Calculated properties

diamond cubic Si (space group Fd-3m), Ta on Si's site, charge -1, 2 unpaired electrons; r²SCAN; Ta displacement from the ideal lattice site 0.01 angstrom